Computed values

| Compound | Space group | System | Method | Remark | Result |
|---|---|---|---|---|---|
| amorphous In-Ga oxide (In:Ga = 1:5) | - | In atom (bonded to 5 O; to 6 O without the defect; 2.52 Å from the defect) at an O vacancy (charge +2; the missing O was bonded to 1 In and 2 Ga; nearest metals Ga at 1.7 Å, Ga at 2.3 Å, In at 2.5 Å, Ga at 3.0 Å and Ga at 3.2 Å) | r²SCAN | not checked against measurements; a learned potential made the glass; without the cell's charged background, about 0.2 eV higher per unit of positive charge; with the core hole its sign may differ | initial-state In 1s binding-energy shift (relative to its element's mean in the defect-free film) 0.53 eV; initial-state In 1s binding-energy shift (relative to the same atom without the defect) 0.36 eV |
| hydroxylated h-La2O3(0001) with 10.0 OH nm⁻² | - | Si atom (in Cl2HSi; bonded to H and 2 Cl, and to O of the surface) of reacted SiHCl3 (split into Cl2HSi (on O) and Cl (on La)), adsorbate coverage of 0.83 per nm² | r²SCAN on r²SCAN+rVV10 geometries | one of several forms of this termination; the surface is metastable, as it has a lower form; other products may be lower | Bader charge of Si (ground state) 2.92 e |
| stannic oxide (SnO2) | P42/mnm | rutile-type, pulled along [100] with all other stress components at zero | r²SCAN | - | Young's modulus (at small strain) 125 GPa |
| SiHCl2 adsorbed on the Si-terminated (011) surface of MnP-type RhSi (axes b < a < c) with 20.2 Rh per nm² adsorbed beforehand | - | simulation cell of 1.58 nm² in the surface plane | RPBE//rev-vdW-DF2 | the same calculation in rev-vdW-DF2 missed its lab check on clean surfaces | formation energy (against HCl(g), SiH4(g) and H2(g)) -3.19 eV |
| vitreous As2Se3 | - | one NO molecule, closest guest–host pair N···Se at 2.61 Å, in one cell's bottleneck centred 2.4 Å from the nearest atom of the glass without the guest | r²SCAN on r²SCAN+rVV10 geometries | not checked against measurements; a learned potential made the glass; the search can miss sites where the gas takes an electron or reacts | barrier to permeation (highest point of the easiest path through the glass, relative to the free gas) 0.70 eV; barrier to diffusion (highest point of the easiest path through the glass, relative to the lowest site) 0.79 eV |
| gallium(III) arsenide (GaAs) | - | B–Cu defect pair (B_Ga–Cu_Ga), charge -1, Cs symmetry, local vibrational mode: the 2nd highest of 3 | r²SCAN | a nearby empty level may soften the modes too much | harmonic wavenumber 480 cm-1; harmonic wavenumber (64-site cell, one k-point) 488 cm-1; harmonic wavenumber (¹⁰B in place of ¹¹B at the defect's B) 501 cm-1 |
| amorphous In-Ga-Zn oxide (In:Ga:Zn = 3:2:1) | - | Ga atom (with a share of the trapped electrons; neighbours O at 1.85, 1.89 and 2.02 Å; nearest metal In at 2.63 Å; 1.53 Å from the defect) at an O vacancy (charge 0; the missing O was bonded to 1 In and 2 Ga; nearest metals Ga at 1.5 Å, In at 1.9 Å, Ga at 2.2 Å, Ga at 3.4 Å and Ga at 3.5 Å) | LAK ΔSCF on r²SCAN geometries | not checked against measurements; a learned potential made the glass | core-level Ga 2p binding-energy shift (relative to its element's mean in the defect-free film) -0.64 eV |
| monoclinic gallia | - | In–vacancy defect pair (In_Ga–Vac_O), charge +1, spin 1/2, on the Ga site with 4 O at a mean 1.84 Å and the O site with 3 Ga at a mean 1.91 Å, about Cs symmetry, nucleus: In with 3 O at 2.05 to 2.07 Å, part of the defect and with the most spin | PBEsol on HSE06 geometries | this charge is never the stable one; the isotropic part lacks core polarization | isotropic ¹¹⁵In hyperfine coupling a 3998 MHz; axial ¹¹⁵In hyperfine coupling b (A∥ = a + 2b) 96.1 MHz |
| gold interstitial in amorphous Hf41Si11N48 | - | largest interstitial voids as initial sites, relaxed, arithmetic mean over sites | RPBE on r²SCAN geometries | not checked against measurements; a learned potential made the glass | solution energy (against bulk Au) 0.08 eV |
| clean (-111)-oriented monoclinic HfO2 surface | - | N atom (in C8H24N4Ta; bonded to 2 C and Ta, and to Hf of the surface; one of 2 alike) of the adsorbed product of the step Ta(NMe2)5 → Ta(NMe2)4* + NMe2*, adsorbate coverage of 0.76 per nm² | HSE06 ΔSCF on r²SCAN+rVV10 geometries | its lab check passed, but had no case like this; the product may have lower forms | core-level N 1s binding energy (from the vacuum level of the adsorbate-free surface, calibrated to one measured line) 403.58 eV |
| bixbyite indium sesquioxide | - | Al–N defect pair (Al_In–N_O), charge 0, spin 1/2, on the In site with 6 O at a mean 2.18 Å, about C1 symmetry, nucleus: O with 4 In at 2.16 to 2.21 Å, 2.86 Å from the atom with the most spin | DD-PBE0 on HSE06 geometries | - | isotropic ¹⁷O hyperfine coupling a -9.70 MHz; axial ¹⁷O hyperfine coupling b (A∥ = a + 2b) -5.85 MHz; quadrupole coupling eQVzz/h of ¹⁷O 1.03 MHz; net spin on the atom (in its Voronoi cell) 0.032 electrons |
| Ruddlesden-Popper Sr5Ti4O13 supercell (2 f.u.) containing 2 La on the Sr sublattice and 2 Sc on the Ti sublattice | - | most stable of the configurations tested, unstressed P-1 structure | r²SCAN+rVV10 | not checked against measurements | mean bond length of Sc 2.065 Å; shortest bond of Sc 2.043 Å; effective coordination number of Sc 6; largest displacement of Sc from its ideal site 0.06 Å; largest displacement of O from its ideal site 0.45 Å |
| Sc on Se's site in free-standing monolayer 2H-WSe2 | - | - | dielectric-dependent range-separated hybrid r²SCAN | such values missed their lab check | transition level above valence band (+1/0) 0.66 eV; transition level below conduction band (+1/0) 1.92 eV; transition level relative to the vacuum level (+1/0) -5.11 eV; transition level above valence band (0/-1) 1.75 eV; transition level below conduction band (0/-1) 0.83 eV; transition level relative to the vacuum level (0/-1) -4.02 eV |
| Ge4Se3S | P-1 | Er on Ge's site, an ordered alloy, on the 2i site with 1 S + 2 Se neighbours at a mean 2.53 Å, with the pure elements as reservoirs | r²SCAN+rVV10 with HSE06 band edges | the guest's 4f shell is frozen; not checked against measurements | formation energy with Fermi level in mid gap -3.65 eV; most stable charge with Fermi level in mid gap 1 e |
| Cu3Al | Pmmn | unsupported 1.47-nm-thick nanosheet with (100) faces, made, a shorter than b, 7 atomic layers, 300 K, current along [010] | r²SCAN | not checked against measurements | ballistic conductance per width 17.1 G₀/nm; ballistic conductance per cross-sectional area 0.904 ×10¹⁵ S/m²; ratio to the bulk's ballistic conductance per area 0.960; ratio to the bulk's conductivity (at the same constant relaxation time) 0.854 |
| R3m γ-InSe with 3.12% Zn_In (Zn concentration 5.3×10²⁰ cm⁻³) | - | bulk van der Waals crystal, ordered neutral dopants on the site next to 3 Se and 1 In in the layer's lower half along z, lattice fixed at undoped-host r2SCAN+rVV10 values, 3m site, without spin-orbit coupling | TASK on r²SCAN+rVV10 geometries | the same calculation in HSE06 missed its lab check; another form is close in energy, and other methods may prefer it | rise of the absorption edge (undoped host with as many holes in rigid bands) 0.607 eV; optical effective mass (undoped host with as many holes in rigid bands) 0.579 m_e; unscreened plasma energy (undoped host with as many holes in rigid bands) 1.12 eV |